SevenNet-0 (machine-learned potential) gives PbGe4Si7 (space group Cm) a ΔEf of 0.1 eV/atom.